Calculated properties

transition-state theory on ωB97M-V//r2SCAN+rVV10 gives tricarbonyl(cycloheptatriene)molybdenum adsorbed on a full inhibitor layer of acetic acid (bound by AcOH + NH2* → C2H3O2* + NH3; 4.3 per nm²) on amorphous Si3N4 surface with 4.3 NH2 nm⁻² and 4.3 NH nm⁻² (1.16 nm² slab cell, gas phase at 10 Pa) (remark: not checked against measurements; one patch of a glass that a learned potential made; the slab has a lower form; with estimated vibrations) a log10 of the equilibrium fractional coverage by the intact molecule, ignoring reactions (250 °C) of -5.6. transition-state theory on optB88-vdW//r2SCAN+rVV10 predicts that HfCl4 adsorbed on a full inhibitor layer of butylphosphonic acid (bound by BuPO3H2 → PC4H10O3* + ½ H2; 5.9 per nm²), less one molecule per cell, on clean Mo(110) surface (1.54 nm² slab cell, gas phase at 10 Pa) (remark: not checked against measurements; the reference layer relaxed to a lower form; with estimated vibrations) has a log10 of the equilibrium fractional coverage by the intact molecule, ignoring reactions (250 °C) of -8.4. transition-state theory on HSE06-D3(BJ)//r2SCAN+rVV10 predicts that HfCl4 adsorbed on a full inhibitor layer of acetic acid (bound by AcOH + OH* → C2H3O2* + H2O; 5.4 per nm²) on amorphous Al2O3 with 7.2 OH per nm² (1.11 nm² cell, gas at 10 Pa) (remark: not checked against measurements; one patch of a glass that a learned potential made; the reference layer relaxed to a lower form; the slab has a lower form; with estimated vibrations) has a log10 of the equilibrium fractional coverage by the intact molecule, ignoring reactions (250 °C) of 0.0. transition-state theory on ωB97M-V//r2SCAN+rVV10 gives MoOCl4 adsorbed on a full inhibitor layer of ethanol (bound by EtOH + OH* → C2H5O* + H2O; 3.4 per nm²), less one molecule per cell, on amorphous SiO2 with 4.1 OH per nm² (1.45 nm² cell, gas at 10 Pa) (remark: not checked against measurements; one patch of a glass that a learned potential made; the slab has a lower form; with estimated vibrations) a log10 of the equilibrium fractional coverage by the intact molecule, ignoring reactions (400 °C) of -6.1. transition-state theory on optB88-vdW//r2SCAN+rVV10 predicts that bis(ethylbenzene)molybdenum adsorbed on hydroxylated monoclinic ZrO2(-111), with 4.5 bridging OH per nm² (1.33 nm² cell, gas at 10 Pa) (remark: not checked against measurements) has a log10 of the equilibrium fractional coverage by the intact molecule, ignoring reactions (250 °C) of -3.4. transition-state theory on optB88-vdW//r2SCAN+rVV10 predicts that Mo(CO)6 adsorbed on a full inhibitor layer of butanal (bound by butanal → C4H7O* + ½ H2; 4.0 per nm²) on bare W(110) (1.48 nm² cell, gas at 10 Pa) (remark: not checked against measurements; with estimated vibrations) has a log10 of the equilibrium fractional coverage by the intact molecule, ignoring reactions (250 °C) of -8.3. transition-state theory on optB88-vdW//r2SCAN+rVV10 predicts that (cyclopentadienyl)tris(dimethylamido)hafnium adsorbed on a full inhibitor layer of trimethoxy(propyl)silane (bound by Si(nPr)(OMe)3 → SiC6H15O3* + ½ H2; 1.9 per nm²), less one molecule per cell, on clean Ru(0001) surface (1.57 nm² slab cell, gas phase at 10 Pa) (remark: not checked against measurements; with estimated vibrations) has a log10 of the equilibrium fractional coverage by the intact molecule, ignoring reactions (250 °C) of -1.6. transition-state theory on r2SCAN+rVV10 predicts that butylamine adsorbed on bare Cu(111) (0.88 nm² cell, gas at 10 Pa) has a log10 of the equilibrium fractional coverage by the intact molecule, ignoring reactions (250 °C) of -2.0. transition-state theory on ωB97M-V//r2SCAN+rVV10 predicts that (benzene)(1,3-cyclohexadiene)ruthenium adsorbed on Si(100)-2×1:H, with a single H on every dimer atom (1.18 nm² slab cell, gas phase at 10 Pa) (remark: not checked against measurements) has a log10 of the equilibrium fractional coverage by the intact molecule, ignoring reactions (250 °C) of -7.3. transition-state theory on r2SCAN+rVV10 gives tetrakis(dimethylamido)hafnium adsorbed on a full inhibitor layer of butanethiol (bound by BuSH + OH* → C4H9S* + H2O; 4.1 per nm²), less one molecule per cell, on amorphous MoO3 with 4.1 × 10¹⁴ OH/cm² (model of Mo native oxide) (1.46 nm² slab cell, gas phase at 10 Pa) (remark: not checked against measurements; one patch of a glass that a learned potential made; with estimated vibrations) a log10 of the equilibrium fractional coverage by the intact molecule, ignoring reactions (250 °C) of -6.7. transition-state theory on rev-vdW-DF2//r2SCAN+rVV10 predicts that H2 adsorbed on wurtzite CoO(0001) with 5.7 bridging OH per nm² (a model of cobalt's native oxide), carrying the product of MoCl5 → MoCl4* + Cl* (1.40 nm² slab cell, gas phase at 10 Pa) (remark: not checked against measurements; the precursor's own reaction is doubtful; this method nearly closes the oxide's gap) has a log10 of the equilibrium fractional coverage by the intact molecule, ignoring reactions (250 °C) of -10.6. transition-state theory on rev-vdW-DF2//r2SCAN+rVV10 gives (cyclopentadienyl)tris(dimethylamido)hafnium adsorbed on bare TiN(100) (1.16 nm² cell, gas at 10 Pa) (remark: not checked against measurements; crowded by its periodic images) a log10 of the equilibrium fractional coverage by the intact molecule, ignoring reactions (250 °C) of -4.4. transition-state theory on optB88-vdW//r2SCAN+rVV10 predicts that H2 adsorbed on amorphous HfO2 with 6.7 OH per nm², carrying the product of MoOCl4 → MoOCl3* + Cl* (1.19 nm² cell, gas at 10 Pa) (remark: not checked against measurements; one patch of a glass that a learned potential made; the precursor's own reaction is doubtful; the reference surface relaxed to a lower form) has a log10 of the equilibrium fractional coverage by the intact molecule, ignoring reactions (250 °C) of -6.6. transition-state theory on rev-vdW-DF2//r2SCAN+rVV10 predicts that trimethoxy(propyl)silane adsorbed on a-TiO2 with a surface OH coverage of 4.1 per nm² (1.46 nm² slab cell, gas phase at 10 Pa) (remark: not checked against measurements; one patch of a glass that a learned potential made) has a log10 of the equilibrium fractional coverage by the intact molecule, ignoring reactions (250 °C) of -6.0. transition-state theory on rev-vdW-DF2//r2SCAN+rVV10 gives AsH3 adsorbed on Ge(100)-p(2×2) (bare surface, buckled dimers) (1.28 nm² slab cell, gas phase at 10 Pa) (remark: this method missed its lab check on desorption) a log10 of the equilibrium fractional coverage by the intact molecule, ignoring reactions (250 °C) of -6.0. transition-state theory on r2SCAN+rVV10 gives HfCl4 adsorbed on a full inhibitor layer of (dimethylamino)trimethylsilane (bound by SiMe3(NMe2) → SiC5H14N* + ½ H2; 0.9 per nm²) on bare (010) surface plane of NiSi (Pnma indexing, shortest cell edge along b) (1.13 nm² slab cell, gas phase at 10 Pa) (remark: not checked against measurements; the slab has a lower form; with estimated vibrations) a log10 of the equilibrium fractional coverage by the intact molecule, ignoring reactions (250 °C) of 0.0.